First-principles data

When a (010)-oriented surface of CrB-type ScSi (space group Cmcm) is calculated with DFT-r2SCAN (remark: on (010), nearest to Sc and Si), the kinetic barrier to dissociative adsorption of NH₃ gas with the r2SCAN meta-GGA is 0.19 eV, the r2SCAN activation energy for dissociation of adsorbed NH₃ is 1.09 eV and the transition-state (TS) energy for NH₃ splitting at the r2SCAN level is 0.19 eV.
When a (110)-oriented surface of Heusler SnZrCo₂ is calculated with DFT-r2SCAN (remark: on (110), with the saddle 0.42 eV below the gas), the kinetic barrier to dissociative adsorption of NH₃ gas with the r2SCAN meta-GGA is 0.00 eV.
When a (110)-oriented surface of BiAl₂Sb (space group I4̄2d) is calculated with DFT-r2SCAN (remark: on (110), with the saddle 0.07 eV below the gas), the kinetic barrier to dissociative adsorption of NH₃ gas with the r2SCAN meta-GGA is 0.00 eV.
We ran DFT-r2SCAN on a (201)-oriented surface of cubic Sn₂K₂O₃ (remark: on (201), with the saddle 1.14 eV below the gas) and found that its kinetic barrier to dissociative adsorption of NH₃ gas with the r2SCAN meta-GGA is 0.00 eV.